Simulation summary

With hybrid DFT (HSE06), we obtain for the (11-20) surface of In2NP (space group P3m1) (3.9 Å film) a computed minimum direct band gap of 2.537 eV.

With revPBE+D3, we obtain for the (11-20) surface of MgZnSe2 (space group P3m1) (6.2 Å film) an electron affinity of 3.39 eV.

With HSE03, we obtain for tetragonal PbSn4Se5(100) (space group I4/mmm, no. 139) (4.2 Å film) an electron affinity of 3.39 eV.

With PBE+D3(BJ), we obtain for a (001) film of LaC2 (about 13 Å thick, with B for the outermost C) a work function Φ of 5.74 eV.

Calculations on the (11-20) surface of InAu2BiSb2 (space group R3m) (7.0 Å film) with DFT-PBE yield a mean NN distance of 2.767 Å, a film thickness measured between the outermost atomic centers of 5.592 Å and a shortest interatomic distance d_min of 2.663 Å.

With DFT-PBEsol, we obtain for orthorhombic Zr3WRu2Si3 (space group Amm2, no. 38) a heat of formation of -0.87 eV per atom.

Calculations on rhombohedral GaAlO3(0001) (space group R-3, no. 148) (4.5 Å film) with MACE-MPA-0+D3(BJ) (machine-learned potential) yield a surface formation energy of 1.47 J/m^2.

Calculations on the neutral Ag self-interstitial in trigonal Ag9InGaBi (space group P3, no. 143) (36-atom cell) with DFT (LDA) yield a density of states N(E) averaged over approximately EF ± 0.4 eV of 0.290 states/eV per atom.

With DFT (r2SCAN), we obtain for a nanosheet of Ga2SSe (remark: doubtful) an electron affinity of 3.95 eV.

With DFT-PBEsol, we obtain for orthorhombic HfTiSi4(010) (space group Amm2, no. 38) (3.6 Å film) a mean NN distance of 2.440 Å, a film thickness measured between the outermost atomic centers of 2.769 Å and a shortest interatomic distance d_min of 2.362 Å.

Calculations on Ga substituting for Al in hexagonal SrAlSi (space group P-6m2, no. 187) (1 in 8) with DFT (LDA) (remark: doubtful: it includes the strain energy of another functional's geometry) yield an energy of substitution of -0.24 eV.

With PET-OMat-S (machine-learned potential), we obtain for orthorhombic ZrTi2N3(010) (space group Immm, no. 71) (6.5 Å film) a surface formation energy of 1.10 J/m^2.